Computed values

HSE06 predicts that Li substituting for Ge in diamond-cubic Ge (Fd-3m) (1 in 32) has a calculated largest energy gap near the Fermi level of 0.232 eV and a calculated electronic gap between occupied and empty levels of 0.000 eV.
r2SCAN predicts that NbWPtAl3 intermetallic (R3m, no. 160) has an atomic volume of 15.1 Å³/atom.
optB88-vdW predicts that a neutral O monovacancy (4-fold site) in mercury pyroantimonate pyrochlore (44-atom supercell, elemental reference states) (remark: doubtful: it includes the strain energy of another functional's geometry) has a formation energy E_f of 2.71 eV.
MGGAC gives a (1 0 0) slab of BeCN2 (I-4m2, no. 119) (film thickness 14.8 Å) an electron affinity of 1.74 eV.
HSE06 predicts that a slab cut parallel to the (001) plane of GaBr2 (gallium dibromide) (around 10 angstroms thick, outermost bromine swapped out for chlorine) has an ionization potential (IP) of 7.47 eV.
TPSS gives an ultrathin sheet of ZrSe2Cl2 an electron affinity of 4.44 eV.
HSEsol predicts that Mn2NiPtS4O16 (C2/m, no. 12) (remark: doubtful: it includes the strain energy of another functional's geometry) has an energy of mixing ΔE_mix (reference states: MnNiS2O8 and MnPtS2O8, both in space group P-3m1) of 7.883 meV atom⁻¹.
HISS gives a (1 0 0) slab of titanium platinum nickel silicide Ti3Pt2NiSi3 (Imm2, no. 44) (film thickness 8.1 Å) a calculated lowest direct band-gap energy E_dir of 0.340 eV.